Computed values

With r²SCAN, we obtain for Ca$_{2}$BaAs$_{2}$ in P-3m1 a formation energy per atom of -1.42 eV/atom.
Calculations on NbZr$_{2}$ in I4/mmm with HSE06 yield a formation energy per atom of 0.16 eV/atom.